Q: What does PBE segregation energy in McLean's isotherm give for Cu–0.072% Mg with a grain size of 200 nm and Σ5(310) grain boundaries?
A: The intragranular solute content Xg is 0.015 at%.

Task: estimate the PBE segregation energy in McLean's isotherm result for Al–0.09% Y with a grain size of 120 nm and Σ5(310) grain boundaries.
Answer: intragranular solute content Xg 0.000 at%

Q: What does PBE segregation energy in McLean's isotherm give for Cu–0.15% Zr with a grain size of 120 nm and Σ5(310) grain boundaries?
A: The intragranular solute content Xg is 0.054 at%.

Task: estimate the PBE segregation energy in McLean's isotherm result for Al–0.24% Mg with a grain size of 60 nm and Σ5(310) grain boundaries.
Answer: intragranular solute content Xg 0.073 at%

Task: estimate the PBE segregation energy in McLean's isotherm result for Cu–0.13% In with a grain size of 70 nm and Σ5(310) grain boundaries.
Answer: intragranular solute content Xg 0.000 at%

Task: estimate the PBE segregation energy in McLean's isotherm result for Cu with 0.102% Ag, 80 nm grains and Σ5(310) boundaries.
Answer: intragranular solute content Xg 0.002 at%

Q: What does PBE with saddles give for Cu with 0.12% Zr, 200 nm grains and Σ5(100) twist boundaries?
A: The intragranular solute content Xg is 0.084 at%, the segregation energy E_seg is -0.913 eV and the base-10 logarithm of the lifetime in hours is 4.22.

Q: What does PBE segregation energy in McLean's isotherm give for Cu with 0.18% Nb, 200 nm grains and Σ5(100) twist boundaries?
A: The intragranular solute content Xg is 0.144 at%.

Q: What does PBE with saddles give for Cu with 0.22% Y, 60 nm grains and Σ5(310) boundaries?
A: The intragranular solute content Xg is 0.029 at% and the segregation energy E_seg is -2.04 eV.

Task: estimate the PBE segregation energy in McLean's isotherm result for Ag with 0.15% In, 25 nm grains and Σ5(310) boundaries.
Answer: intragranular solute content Xg 0.071 at%

Task: estimate the PBE segregation energy in McLean's isotherm result for 0.2% Bi-doped Ag with 80 nm grains and Σ5(100) twist GBs.
Answer: intragranular solute content Xg 0.183 at%

Task: estimate the PBE segregation energy in McLean's isotherm result for 0.072% Ta-doped Cu with 120 nm grains and Σ5(100) twist GBs.
Answer: intragranular solute content Xg 0.017 at%